Calculated properties

rev-vdW-DF2//r²SCAN+rVV10 gives the reaction H* + H* → H2(g) (recombinative desorption) at neighbouring atoms of two dimers in one row (Si-H and Si-H) on otherwise clean Si(001)-2×1 with one P atom at the other end of the first atom's dimer (slab model with a 2.36 nm² lateral cell) (remark: r2SCAN+rVV10 missed its lab check on barriers; a bare dimer is flat rather than buckled in some state) an activation barrier of 1.99 eV and a reverse barrier (from the adsorbed products) of 0.18 eV.
r²SCAN predicts that an interstitial O2 molecule in a-InGaO with In:Ga = 1:1 (site: beside a void, form at q = 0: triplet O2, metal bonds: none on either O, EC − EF = 0 eV, reference: O2(g)) (remark: a learned potential made the glass; not checked against measurements, and a related check on crystals missed; without dispersion; one site in one model) has a formation energy (charge 0) of 0.57 eV, a formation energy (charge -1) of 0.36 eV and a formation energy (charge -2) of 0.62 eV.
RPBE//rev-vdW-DF2 gives the elementary step CH3O* → CH3* + O* on β-Mo2N(001) (Mo/N termination) (remark: not checked against measurements) a reaction energy (each species adsorbed separately) of -0.40 eV.
rev-vdW-DF2 predicts that CH3N(CH3)CCH(ads) on NiAl(110) with Al/Ni termination has a shortest bond from adsorbate C to surface Al of 2.02 Å, a shortest bond from adsorbate C to surface Ni of 2.06 Å, a C-C bond length within the adsorbate of 1.43 Å and a longest C-N bond length within the adsorbate of 1.46 Å.
transition-state theory on r²SCAN+rVV10 gives the reaction [C2H3O2]* + MoCl5 → Cl* + [C2H3O2]MoCl4* at a full inhibitor layer of acetic acid (bound by AcOH + OH* → C2H3O2* + H2O; 5.6 per nm²), less one molecule per cell, on Cu2O(100) surface bearing 5.6 bridging OH groups per nm², representing the native oxide of copper (in-plane cell area 1.43 nm², pressure of the gas 10 Pa) (remark: not checked against measurements; from a constrained structure, not a true saddle; in the adsorbed product the ligand only bridges to the surface; the constraint may raise the top; the product can fall back, so it assumes a further step that takes 1 s; with estimated vibrations) a log10 of the net rate per site in s⁻¹, ignoring competing reactions (250 °C) of -0.2, a log10 of the net rate per site in s⁻¹, ignoring competing reactions (400 °C) of -0.3 and a log10 of the net rate per site in s⁻¹, ignoring competing reactions (550 °C) of -2.3.
r²SCAN+rVV10//rev-vdW-DF2 predicts that CH3CC* dissociation into CH2CC* and H* on the Si-terminated C49-TiSi2(021) surface (a < c < b) (remark: the same calculation in rev-vdW-DF2 missed its lab check) has an activation barrier from the adsorbed reactant of 1.15 eV.
a mean-field microkinetic model on optB88-vdW//rev-vdW-DF2 (worse than guessing on published processes) predicts that Rh thermal ALD process CpRh(CO)2/CH3CH2OH on Rh(111) (doses: 10 Pa for 2 s then 100 Pa for 10 s, with 5 s purges) (remark: this model missed its lab check; the model has no sink for the precursor's carbon, so any that stays limits growth; no growth of Rh, with solid C favoured; that may be false, as this functional puts deposition too far uphill) has a net Rh growth per cycle (100 °C) of 0.00 atoms/nm², a net Rh growth per cycle (200 °C) of 0.00 atoms/nm², a net Rh growth per cycle (300 °C) of 0.00 atoms/nm² and a net Rh growth per cycle (400 °C) of 0.00 atoms/nm².
HSE06 on r²SCAN geometries predicts that an O atom (bonded to 2 In and 1 Zn; 2.40 Å from the defect) at an O vacancy (charge +2; the missing O was bonded to 2 In, 1 Ga and 1 Zn; nearest metals Zn at 1.9 Å, Ga at 2.0 Å, In at 2.4 Å, In at 2.6 Å and Ga at 3.3 Å) in amorphous 2:1:2 indium-gallium-zinc oxide (remark: such values missed their lab check; a learned potential made the glass) has a quadrupole coupling C_Q of ¹⁷O of -5.55 MHz.
HISS gives the (B(Si)–Va(Si)) defect complex in 4H-SiC (both defect sites at hexagonal (h) Si positions, net magnetization 1 μB in charge state 0 and 0 μB in charge state -1) (remark: the same atoms are lower as another defect; may be a broken-symmetry spin state; the spin is unsure) a mass-weighted displacement ΔQ between the charge states (0/-1) of 1.49 amu^½ Å and a largest displacement of an atom between the charge states (0/-1) of 0.24 Å.
optB88-vdW//r²SCAN+rVV10 predicts that the reaction HfCpCl3 → C5H4Cl3Hf* + H* (by C-H scission; HfCpCl3 = trichloro(cyclopentadienyl)hafnium) at a full inhibitor layer of acetic acid (bound by AcOH → C2H3O2* + ½ H2; 7.6 per nm²) on pristine Ru(0001) (1.57 nm² of surface per supercell) (remark: not checked against measurements; a surface atom is drawn up, over an unknown barrier; from a constrained structure, not a true saddle; the inhibitors move aside, over an unknown barrier) has a transition-state energy (relative to the separated reactants) of 5.71 eV, an activation barrier (from the adsorbed state) of 6.26 eV and a shift of the transition-state energy by the inhibitor (inhibited less uninhibited surface, each at its best site) of 7.43 eV.
PBEsol on r²SCAN geometries gives vacancy-mediated Mo diffusion in Cu [Fm-3m] (Cu-site substitutional–vacancy pair, vacancy also on the Cu site) (remark: the same calculation in r2SCAN missed its lab check on differences between solutes) an activation energy of diffusion with equilibrium vacancies of 2.14 eV and an activation energy of diffusion at a fixed vacancy concentration of 0.89 eV.
r²SCAN+rVV10 predicts that bis(ethylcyclopentadienyl)ruthenium adsorbed on a full inhibitor layer of methanesulfonic acid (bound by MeSO3H + OH* → CH3SO3* + H2O; 3.4 per nm²) on amorphous SiO2 with 4.1×10¹⁴ OH/cm² (1.45 nm² of surface per supercell) (remark: not checked against measurements; one patch of a glass that a learned potential made; the slab has a lower form) has a molecular adsorption energy (negative if bound) of -0.78 eV.
CCSD(T)//ωB97X-D3(BJ) gives the reaction In(SH)2(g) + e⁻ → In(SH)⁺(g) + SH(g) + 2e⁻ (remark: not checked against measurements) a thermochemical threshold energy at 0 K of 9.90 eV.
r²SCAN-D4//ωB97X-D3(BJ) predicts that the EI fragmentation Ti(SH)3 + e⁻ → [SH]⁺ + Ti(SH)2 + 2e⁻ (gas phase) (remark: not checked against measurements) has a thermochemical threshold energy at 0 K of 13.88 eV.
PBEsol (partly with r²SCAN force constants) + T-matrix and Boltzmann transport gives the W(Ga) defect in beta-Ga2O3 [C2/m] (octahedral Ga site, +3 charge state, free-carrier scattering neglected, defect concentration 1×10²⁰ cm⁻³) (remark: the same calculation in r2SCAN missed its lab check on dopants that give free carriers; the change in the bonds probably reaches beyond the atoms calculated) a mean phonon-defect scattering rate from the mass change alone (1.5 THz) of 2.1 ns⁻¹, a mean phonon-defect scattering rate from the mass change alone (2 THz) of 13 ns⁻¹, a mean phonon-defect scattering rate from the mass change alone (3 THz) of 75 ns⁻¹, a mean phonon-defect scattering rate from the mass change alone (4 THz) of 48 ns⁻¹ and a mean phonon-defect scattering rate from the mass change alone (6 THz) of 22 ns⁻¹.
transition-state theory on rev-vdW-DF2//r²SCAN+rVV10 gives dicarbonyl(methylcyclopentadienyl)(nitrosyl)molybdenum adsorbed on pristine Mo(110) (1.12 nm² of surface per supercell) (remark: this method missed its lab check on desorption; the adsorbed molecule has a nearly broken bond) a Arrhenius activation energy of molecular desorption (250 °C) of 6.18 eV, a log10 of the rate constant of molecular desorption in s⁻¹ (150 °C) of -52.1, a log10 of the rate constant of molecular desorption in s⁻¹ (250 °C) of -38.0, a log10 of the rate constant of molecular desorption in s⁻¹ (350 °C) of -28.5 and a log10 of the rate constant of molecular desorption in s⁻¹ (450 °C) of -21.6.
ωB97M-V//ωB97X-D3(BJ) gives gaseous GeH (name: germylidyne radical) a change in the cation's energy on relaxing from the neutral's geometry of 0.00 eV and a change in the anion's energy on relaxing from the neutral's geometry of -0.01 eV.
r²SCAN-D4//ωB97X-D3(BJ) gives gaseous AsH(CF3) (name: hydrido(trifluoromethyl)arsenic) (remark: not checked against measurements) a vertical ionization energy of 10.00 eV, an adiabatic ionization energy (the cation is rearranged) of 8.82 eV, a vertical electron affinity of 1.70 eV, an adiabatic electron affinity of 1.85 eV and an anion vertical detachment energy of 1.94 eV.
ωB97X-D3(BJ) predicts that gaseous CF2CFCF2 (name: pentafluoroallyl radical) has a zero-point energy of 0.762 eV, a lowest harmonic wavenumber of 57 cm-1 and a highest harmonic wavenumber of 1632 cm-1.
RPBE gives Al substituting for Si at the coincidence interface of tetragonal MoSi2(110) with Ti-terminated TiN(111) (one solute atom per 0.71 nm², matched at 4:9 surface cells, rotated by 0.1°, TiN strained by 0.9% and 0.6%) (remark: the same calculation in r2SCAN missed its lab check; an idealized interface, with no sites tried inside the TiN; the conductor would break within itself first) a Rice-Wang change in the work of separation per solute atom (negative if embrittling) (solute on the TiN fracture surface) of 1.04 eV.
LDA on r²SCAN+rVV10 geometries gives La_Al substitutional defect at the 180° DW on (11-20) in wz-AlN (armchair IDB, q = 0, 107 Å² of boundary per defect) (remark: not checked against measurements; a deeper place may be missing) a binding energy to the wall (positive if they attract) of 0.043 eV.
r²SCAN+rVV10 with PBEsol's Born charges and ε∞ gives perovskite SrTiO3 with 1 Zr for Ti in 4 formula units ((001) film clamped to the lattice of SrRuO3, space group P4, pseudocubic axes a ≤ b, single domain at 0 K and fixed strain) (remark: this method missed its lab check; functionals give different space groups; for one orientation of the dopants; the cell is polar, so this may be a frozen ferroelectric's response; r2SCAN+rVV10 missed a lab check of how strain shifts anatase's soft mode; omits the quantum motion that keeps real SrTiO3 non-polar) a polarization induced by 1 MV/cm (normal to the film, in the softer sense) of 3.88 μC/cm² and an energy density stored at 1 MV/cm (normal to the film, in the softer sense) of 1.98 J/cm³.
RPBE on rescaled rev-vdW-DF2 geometries gives one Ti atom in Ir(100) (substitutional site, top surface layer) (remark: the same calculation in rev-vdW-DF2 missed its lab check on pure metals; the real surface reconstructs, unlike this one) a substitution energy (Ti taken from solid Ti, Ir returned to solid Ir) of -2.14 eV and a segregation energy (from the like site 3.8 Å deep, negative if this site is favored) of 0.18 eV.
ωB97X-D3(BJ) gives the gas-phase addition MoO2Cl2 + H2 → MoH(O)(OH)Cl2 an activation entropy at 298 K and 1 bar (from separated reactants, singlet path) of -111.4 J/(mol K) and a zero-point contribution to the activation enthalpy (from separated reactants, singlet path) of 10.5 kJ/mol.